{"compound": "atomic H adsorbed on Ru(10-15) precovered with 1.8 dmpd per nm²", "system": "1.69 nm² cell, dmpd: 2,4-dimethylpentadienyl", "method": "r2SCAN+rVV10//rev-vdW-DF2", "remark": "the same calculation in rev-vdW-DF2 missed its lab check on clean surfaces; the clean surface's cell may differ in width", "ΔE_ads relative to the clean surface (positive = weaker adsorption) [eV]": -0.02}
{"compound": "uncovered (0001) face of titanium", "system": "surface Ti atom (bonded to 10 Ti, and to Si of the adsorbate; 0.3 Å below the adsorbate-free surface's top heavy atom) beside the adsorbed product of the step SiH4 → SiH3* + H*, coverage 0.84 × 10¹⁴ cm⁻²", "method": "PBEsol ΔSCF on r2SCAN+rVV10 geometries", "remark": "its lab check passed, but had no case like this; the product may have lower forms", "EB(Ti 2p3/2) (EF = 0, calibrated to one experimental line) [eV]": 453.38, "ΔBE(Ti 2p3/2) vs. the substrate peak [eV]": -0.36}
{"compound": "cubic niobium monocarbide", "space_group": "#225", "system": "Ca solute, chemical-potential range limited by precipitation of the pure elements or by vacancies forming spontaneously, without other compounds as competing phases", "method": "DFT (r2SCAN)", "remark": "this method missed its lab check; this route is in doubt", "activation energy for Nb-vacancy-mediated diffusion at equilibrium under Nb-rich conditions, referenced to the most stable site [eV]": 8.07, "equilibrium activation energy Q for diffusion via Nb vacancies in the C-rich limit, measured from its lowest-energy site [eV]": 8.00}
{"compound": "amorphous In-Ga-Zn-O (In:Ga:Zn = 10:1:1)", "system": "Ga atom (bonded to 5 O at 1.83 to 2.13 Å), melt-quench model no. 7, without defects", "method": "HSE06 on r2SCAN geometries", "remark": "such values missed their lab check; a learned potential made the glass; the sign means little, as η is near 1", "gallium-71 quadrupolar coupling C_Q [MHz]": 16.7}
{"compound": "amorphous In2O3", "system": "O atom (bonded to 4 In; 3.35 Å from the defect) at an O vacancy (charge +2; the missing O was bonded to 4 In; nearest metals In at 2.4 Å, In at 2.4 Å, In at 2.4 Å, In at 2.5 Å and In at 3.1 Å)", "method": "LAK on r2SCAN geometries", "remark": "such values missed their lab check; a learned potential made the glass", "NQCC C_Q for ¹⁷O [MHz]": 1.96}
{"compound": "HfCp(NMe2)3 adsorbed on bare GaN(10-10)", "system": "coverage 0.55 per nm², reacted: split into HfC9H17N2 (on Ga and N) and C2H6N (on Ga), 4 Hf-C and 1 Hf-N bonds opened", "method": "ωB97M-V//r2SCAN+rVV10", "remark": "not checked against measurements; other products may be lower", "adsorption energy with surface reaction, referenced to the gas-phase molecule (exothermic negative) [eV]": -4.09}
{"compound": "tetragonal (P42/nmc) HfO2 with Sr on 3.12% of the cation sites, compensating vacancies on 1.56% of the O sites and uncompensated vacancies on 1.56% of the O sites", "system": "stress-free, one quasi-random Hf31SrO62 cell", "method": "r2SCAN+rVV10", "remark": "this method missed its lab check; the tetragonal cell is distorted, and is tetragonal only on average", "tr(ε^S)/3 (static, relative)": 27.8, "lowest eigenvalue of the clamped static dielectric tensor": 21.2, "intermediate principal static dielectric constant (strain-clamped)": 29.8, "largest eigenvalue of the static dielectric tensor at fixed strain": 32.3}
{"compound": "aqueous hydrolysis of the Si–O bond in the Zr silicate model cluster Si(OH)3-OZr(OH)3 with the assistance of H3PO4", "system": "1 M etchant, 3 more waters treated explicitly, associative channel", "method": "r2SCAN-D4/SMD//B3LYP-D4", "remark": "this method missed its lab check; the metal has fewer neighbors than in many solids, so may react far more easily than its film; the metal may hold too few waters; forms with a further bridge, which can be much lower, were left out", "decadic logarithm of the Eyring–Polanyi rate per bond in s⁻¹ at 25 °C with etchant at 1 mol dm⁻³": -1.0}
{"compound": "gaseous TaO", "system": "name: tantalum monoxide", "method": "binary-encounter-Bethe (BEB) theory on G0W0 levels//ωB97X-D3(BJ)", "remark": "not checked against measurements", "total electron-impact ionization cross section at 50 eV [Å²]": 7.42, "total electron-impact ionization cross section at 70 eV [Å²]": 7.51, "total electron-impact ionization cross section at 100 eV [Å²]": 7.13, "total electron-impact ionization cross section at 200 eV [Å²]": 5.59, "total electron-impact ionization cross section at 500 eV [Å²]": 3.29, "total electron-impact ionization cross section at 1000 eV [Å²]": 2.00}
{"compound": "single-layer WSe2", "system": "etch step O3(g) → O (on 1 Se) + O2 (near the surface, with no covalent bond to it) (O3 breaking its O-O bond), 1.51 nm² supercell", "method": "RPBE//r2SCAN+rVV10", "remark": "not checked against measurements; its electronic state is in doubt", "energy of the product relative to the separated reactants [eV]": -0.79}
{"compound": "α-cristobalite SiO2(101) slab with 4.9 single Si–OH groups per square nanometer of surface", "system": "reaction O-Si(SiCl3)Cl2* + H2 → O-SiH(SiCl3)Cl* + HCl (co-reactant's ligand exchange; following O-H* + Si2Cl6 → O-Si(SiCl3)Cl2* + HCl; the grafted Si is bonded to one O of the surface; SiCl3 = trichlorosilyl), cell area 1.63 nm²", "method": "r2SCAN+rVV10", "ZPE correction to the activation energy relative to the adsorbed state [eV]": 0.06, "zero-point vibrational energy (ZPVE) correction to the transition state energy with respect to the isolated reactants [eV]": 0.12, "zero-point energy correction to the adsorption energy before reaction [eV]": 0.06, "ΔZPVE from isolated reactants to isolated products [eV]": 0.10}
{"compound": "adsorbed NH3 + adsorbed Cl → adsorbed NH2 + adsorbed HCl on Si-terminated Mo5Si3(110)", "method": "r2SCAN+rVV10//rev-vdW-DF2", "remark": "the same calculation in rev-vdW-DF2 missed its lab check", "E_act vs. separately adsorbed reactants [eV]": 1.65}
{"compound": "Si–O bond cleavage in water of the SiON model cluster Si(NH2)3–OSiH3 by HF with added H3PO4", "system": "associative reaction path, 1 M etchant as a preformed complex, 3 added explicit waters", "method": "r2SCAN-D4/SMD//B3LYP-D4", "remark": "this method missed its lab check; probably overstates the barrier, as another protonated group would leave first; a deeper minimum may come first, from which it would be higher", "activation free energy at 25 °C (largest rise from the reactants or any earlier minimum) [kJ/mol]": 96.5, "lg(k/s⁻¹) per bond from Eyring theory at 25 °C and c(preassociated etchant) = 1 mol/L": -4.1}
{"compound": "an O vacancy with added NH near the interface of amorphous HfO2 on amorphous SiO2", "system": "1.2 Å into the amorphous HfO2 from interface 1", "method": "hybrid DFT (HSE06)", "remark": "one site in one model; the passivant doesn't stay bonded at the defect; includes a wider rearrangement of the stack; an unsure charge correction; its depth differs with its charge; this method missed its lab check", "thermodynamic transition level ε(+6/+5) relative to the valence band maximum of amorphous HfO2 [eV]": 1.61, "thermodynamic transition level ε(+5/0) relative to the valence band maximum of amorphous HfO2 [eV]": 2.03}
{"compound": "V_O–2F complex near the Si4O5N2/Si(001) interface", "system": "4.7 Å from interface 1 on the amorphous Si4O5N2 side", "method": "DFT (r2SCAN)", "remark": "one site in one model; its depth differs with its charge; not checked against measurements", "binding energy (positive if bound) relative to 2 separate atoms of interstitial F 4.7 Å into the amorphous Si4O5N2 (Fermi level at mid-gap of Si) [eV]": 5.09, "binding energy (positive if bound) relative to 2 separate atoms of interstitial F 4.7 Å into the amorphous Si4O5N2 (Fermi level at the CBM of Si) [eV]": 4.33}
{"compound": "F at an O vacancy near the interface of SiO2 with Si-strained Si0.75Ge0.25(001)", "system": "0.4 Å from interface 1 on the amorphous SiO2 side", "method": "DFT (r2SCAN)", "remark": "one site in one model; its depth differs with its charge; not checked against measurements", "passivation reaction energy relative to F2 molecules, with the Fermi level at Si0.75Ge0.25 midgap (negative if exothermic) [eV]": -3.47, "passivation reaction energy (negative if exothermic) from HF, releasing 1/2 H2, Fermi level at mid-gap of Si0.75Ge0.25 [eV]": -0.66}
{"compound": "a-GaZnO (Ga:Zn = 2:1)", "system": "O atom (neighbours Ga at 1.83 Å (which has 3 O), Ga at 1.98 Å (5 O), Ga at 2.07 Å (5 O); 2.87 Å from the defect) at an O vacancy (charge 0; the missing O was bonded to 2 Ga and 1 Zn; nearest metals Ga at 1.5 Å, Ga at 1.6 Å, Zn at 1.6 Å, Zn at 3.7 Å and Ga at 3.8 Å), smeared by 1 eV, energy axis anchored to the peak position measured for ZnO", "method": "r2SCAN with a full core hole", "remark": "such values missed their lab check; a learned potential made the glass", "X-ray absorption onset E_onset at the O K edge (0.25 Mb criterion) [eV]": 531.68, "O K-edge absorption centroid position in the 528–548 eV window [eV]": 538.97, "energy position of peak 1 of 2 in the O K-edge X-ray absorption near-edge structure [eV]": 534.3, "photon energy of O K-edge absorption peak 2 of 2 [eV]": 539.4}
{"compound": "bare Au(111)", "system": "ordered monolayer of C6H6O (R-OH → RO* + ½ H2, R = phenyl)", "method": "rev-vdW-DF2", "remark": "not checked against measurements; without the herringbone reconstruction; a small difference, which magnifies errors", "energy change per molecule added on taking the packing density from 3.43 to 3.92 per nm² (negative if energy is released) [eV]": 0.4, "energy change per molecule added on taking the packing density from 3.92 to 4.58 per nm² (negative if energy is released) [eV]": 0.7}
{"compound": "glassy GeS2", "system": "one NH3 molecule, at the bottleneck of one simulation cell, centered 2.67 Å from the nearest atom of the unperturbed glass, shortest guest–host contact H···S 2.60 Å", "method": "r2SCAN on r2SCAN+rVV10 geometries", "remark": "not checked against measurements; a learned potential made the glass; one of the path's saddles is unconfirmed, so the barrier may be too low; a lower path may be missing", "overall permeation barrier along the optimal minimum-energy path (MEP) through the glass, referenced to the isolated gas species [eV]": 0.20, "percolation barrier for diffusion through the glass, measured from the deepest site [eV]": 1.24}
{"compound": "α-Al2O3", "space_group": "R-3c", "system": "Ca on Al's site next to Zr on Al's site, charge -1, spin 1/2, about C3 symmetry, nucleus: Al with 6 O at 1.84 to 2.01 Å, 3.53 Å from the atom with the most spin, mean of 3 alike", "method": "PBEsol on HSE06 geometries", "remark": "the isotropic part lacks core polarization", "isotropic hyperfine parameter a for ²⁷Al [MHz]": 2.75, "b(²⁷Al) = (A∥ − A_iso)/2 [MHz]": 0.59}
{"compound": "clean (110) facet of GaAs", "system": "etch step SOCl2(g) → Cl (on 1 Ga) + SOCl (on 1 As) (SOCl2 breaking its S-Cl bond), cell area 1.35 nm²", "method": "HSE06-D3(BJ)//r2SCAN+rVV10", "remark": "not checked against measurements", "energy change on adsorption of the intact reactant (negative if bound) [eV]": -0.73, "energy change on forming the product from the separated reactants [eV]": -1.85}
{"compound": "polar orthorhombic (Pca21) Hf0.5Zr0.5O2 with Y on 6.25% of the cation sites and W on 3.12% of the cation sites", "system": "stress-free, one Zr15Hf14Y2WO64 SQS, monodomain, 1 = long axis, 3 = polarization direction with fluorite as the nonpolar reference", "method": "r2SCAN+rVV10", "remark": "not checked against measurements", "piezoelectric strain coefficient d33 [pm/V]": -2.5, "piezoelectric strain coefficient d31 [pm/V]": -3.3, "piezoelectric strain coefficient d32 [pm/V]": -2.4, "piezoelectric strain coefficient d15 [pm/V]": -2.8, "piezoelectric strain coefficient d24 [pm/V]": 7.7, "effective piezoelectric coefficient d33,f of a clamped film along c [pm/V]": -4.23}
{"compound": "cubic tantalum", "space_group": "#229", "system": "migration of the nitrogen interstitial, N in 4-fold Ta coordination at the rate-determining saddle point for three-dimensional diffusion", "method": "DFT (r2SCAN)", "partial charge on nitrogen from Bader analysis [e]": -1.64, "volume of the N atom's Bader basin [Å³]": 10.1}
{"compound": "a-InGaO (In:Ga = 1:5)", "system": "Ga atom (bonded to 5 O; 3.41 Å from the defect) at interstitial H (charge -1; as a hydroxyl; nearest metals In at 2.5 Å, Ga at 2.6 Å, Ga at 2.6 Å, In at 3.0 Å and Ga at 3.2 Å)", "method": "HSE06 on r2SCAN geometries", "remark": "such values missed their lab check; a learned potential made the glass; metals trap two of the electrons, and in HSE06 such forms are almost never as stable as charge +1; the sign means little, as η is near 1", "gallium-71 quadrupolar coupling C_Q [MHz]": 16.4}
{"compound": "cubic gallium phosphide", "space_group": "#216", "system": "P primary knock-on atom (PKA), 4-fold coordinated by Ga, 144 atoms in the cell, 0 K, knock-on direction ≈3° from [111] and 68° from an outward bond vector, Ga atom 4.0 Å ahead and 2.0 Å off that line, one run with recoil energy 11.9 eV", "method": "r2SCAN molecular dynamics", "distance of the primary knock-on atom (PKA) from its initial position at 38.09 fs [Å]": 2.54, "distance of the primary knock-on atom (PKA) from its initial position at 57.17 fs [Å]": 3.07, "distance of the primary knock-on atom (PKA) from its initial position at 87.17 fs [Å]": 3.71, "distance of the primary knock-on atom (PKA) from its initial position at 128.91 fs [Å]": 4.12, "distance of the primary knock-on atom (PKA) from its initial position at 196.74 fs [Å]": 4.27, "distance of the primary knock-on atom (PKA) from its initial position at 290.66 fs [Å]": 4.98}
{"compound": "oxygen interstitial close to the SiO2/Si3N4 interface", "system": "0.5 Å into the amorphous SiO2 from interface 2, bonded to 2 Si at charge +2, bonded to 2 Si at charge -2, Fermi level at the VBM of amorphous Si3N4, against O2 molecules", "method": "hybrid DFT (HSE06)", "remark": "one site in one model; includes a wider rearrangement of the stack; the defect moves or rebonds away from this site; not converged with the cell's size; not checked against measurements", "formation energy (q = +2) [eV]": -1.06}
{"compound": "hexagonal hafnium diboride", "space_group": "#191", "system": "interstitial hydrogen, most stable position, H coordination: 1 B, H source: H2(g)", "method": "DFT (r2SCAN)", "remark": "not checked against measurements", "solution energy without ZPE correction [eV]": 1.73, "E_sol (with ZPE) [eV]": 1.86}
{"compound": "the aqueous equilibrium [Mo(OH)4(H2O)2] + C6H6O2 ⇌ [Mo(C6H4O2)(OH)2(H2O)2] + 2 H2O", "system": "ligand, in any protonation state: catecholate", "method": "ωB97M-V/C-PCM//B3LYP-D4 with no outer waters", "remark": "not checked against measurements, and ωB97M-V/SMD's mean absolute error on binding constants is 9.3 log units", "base-10 logarithm of the equilibrium constant at 25 °C": 8.0}
{"compound": "interstitial H near the interface of SiO2 on the polar faces of GaN", "system": "z = 4.8 Å into the GaN from interface 2, GaN N face (000-1) against SiO2, coordination 1 N (q = +1) and 3 Ga (q = -1)", "method": "DFT (r2SCAN)", "remark": "one site in one model; one charge is only metastable; the same calculation in HSE06 missed its lab check", "(+1/0) charge transition level above the VBM of GaN [eV]": 3.00}
{"compound": "bond-breaking step that turns adsorbed CH2OH into adsorbed CHOH plus hydrogen adatom on Al/Ru-terminated RuAl(110)", "method": "rev-vdW-DF2", "remark": "not checked against measurements", "ΔEr (each adsorbed species calculated separately) [eV]": -0.58}
{"compound": "H2* → 2 H* on I-precovered Ir(111) (5.8 I/nm²)", "system": "supercell area of 1.03 nm²", "method": "RPBE//rev-vdW-DF2", "remark": "not checked against measurements; an adsorbed state may be short-lived; only a state on top of the layer, and a chemisorbed one may have been missed", "ΔEr (each adsorbed species calculated separately) [eV]": -0.66}
{"compound": "single Fe adatom at a close-packed step of fcc Co(100)", "method": "RPBE", "nearest-neighbor Co distance at the step foot [Å]": 2.37, "Bader atomic charge at the step foot [e]": 0.22, "absolute value of the Hirshfeld magnetic moment at the step's foot [μ_B]": 3.14}